Simulation summary

| Formula | Symmetry | Theory | Result |
|---|---|---|---|
| Bi2Na2OSc2 | I4/mmm | r²SCAN | enthalpy of formation -1.41 eV atom⁻¹ |
| AgAsSb2 | P4mm | r²SCAN | N(E_F) with SOC 0.36 per eV per atom |
| La2S3Y | I4/mmm | r²SCAN | ω_p 5.16 eV; r.m.s. Fermi speed 6.67 ×10⁵ m/s; bulk resistivity × electron mean free path 13.1 ×10⁻¹⁶ Ω m²; lowest free-carrier plasma energy 4.89 eV; Drude plasma energy (maximum over directions) 5.29 eV; ρ_0λ along the best axis 12.4 ×10⁻¹⁶ Ω m² |
| P3Sc4Se | Cmmm | r²SCAN | electronic DOS at the Fermi energy 0.22 per eV per atom |
| C12H16N6O10 | P-1 | r2SCAN+rVV10 | average Bader volume of C 7.7 Å3; average Bader volume of H 2.7 Å3; average Bader volume of O 16.0 Å3; average Bader volume of N 11.8 Å3 |
| PdPtSi2 | P21/m | r²SCAN | electronic DOS at the Fermi energy 0.24 per eV per atom |
| Zr5Co2In4 | Pbam | r²SCAN | 5p-projected electron count per In site in the occupied bands 2.3; centroid of the occupied In 5p PDOS (E_F = 0) -2.82 eV |
| BNiO4Sc | Pmc21 | r2SCAN+U | elastic stiffness constant C44 95.2 GPa; elastic stiffness constant C55 48.0 GPa; elastic stiffness constant C66 45.3 GPa |
| Al5FePdSr | Imm2 | r²SCAN | magnetic moment at the Fe site 2.20 μB |
| CaAu2ZnGa2 | P-3m1 | r²SCAN | optical reflectivity R at 450 nm 57 %; optical reflectivity R at 550 nm 68 %; optical reflectivity R at 633 nm 66 %; optical reflectivity R at 650 nm 66 % |
| Ag2Ca2F7Rb | C2/m | r²SCAN | 4p-projected electron count per Rb site in the occupied bands 6.0; occupied Rb 4p band center relative to the valence band maximum -9.09 eV; 4d-projected electron count per Ag site in the occupied bands 9.9; occupied Ag 4d band center relative to the valence band maximum -1.27 eV; 2p-projected electron count per F site in the occupied bands 5.8; occupied F 2p band center relative to the valence band maximum -3.03 eV |
| Ba2In | I4/mmm | r²SCAN | theoretical band gap E_g 0.00 eV |